With the study of a defect (r2SCAN, against HSE06's band edges), we obtain for Br on Se's site in Cd4Se3S in Pmn21 an E_form (mid-gap Fermi level, growth conditions favoring the defect) of -0.35 eV.

With r2SCAN+D4, we obtain for BiCu₂SbSe₂S₂ in #31 a rigidity modulus of 25 GPa and a Young's modulus of elasticity of 65 GPa.

With r²SCAN, we obtain for Na₈Ba₃SrMg₄(PO₄)₈ in #147 a bulk elastic modulus of 89 GPa.

With r²SCAN, we obtain for a (114̄)-oriented surface of Ca₄ScGaAl₂O₁₀ in #14 a surface energy σ of 1.44 J m-2.